fcc Cu bicrystal with an asymmetric 52.2° Σ75 boundary (3 -4 0)∥(2 -11 10) and interstitial C at the boundary, stability rank 24 (of 70 sites, from the most stable down) by ML interatomic potential, 1.04 solute atoms per nm² of area by RPBE (remark: not checked against measurements) → solute energy relative to that at its most favourable site in bulk Cu (negative values indicate a segregation tendency) -0.38 eV